Computed values

* alpha-alumina, gold at the aluminum position, net spin 0 μB at charge +2 and 1 μB at charge +1: HSE06 + one-dimensional multiphonon theory (remark: such values missed their lab check badly, and real capture can be far faster) hole-capture cross section of the +1 charge state at 300 K, direct multiphonon process 2.4e-21 cm², hole-capture cross section of the +1 charge state at 150 K, direct multiphonon process 2.9e-22 cm², hole-capture cross section of the +1 charge state at 450 K, direct multiphonon process 7e-21 cm², Cp (300 K, direct multiphonon capture, defect charge q = +1 before capture) 1.9e-14 cm³/s, activation energy of the hole capture cross section near 300 K for charge state +1 0.07 eV
* rutile titanium dioxide, ruthenium at the titanium position, net spin 2 μB at charge +2 and 3 μB at charge +1: HISS + one-dimensional multiphonon theory with HSE06 coupling (remark: a lower electronic state was found; depends on the cell's size; the host also self-traps holes; such values missed their lab check badly, and real capture can be far faster) hole-capture cross section of the +1 charge state at 300 K, direct multiphonon process 6.9e-15 cm²